DFT results

| formula | symmetry | case | theory | result |
|---|---|---|---|---|
| B1 AlN(001) | - | 14.2 Å thin film | DFT (r2SCAN) | average nearest-neighbor distance 2.010 Å; distance between the top and bottom atomic planes of the slab 12.20 Å; minimum interatomic distance 1.992 Å |
| HfSiO$_4$(010) | Cmmm | 13.0 Å thin film | DFT (LDA) | ionization energy 7.50 eV |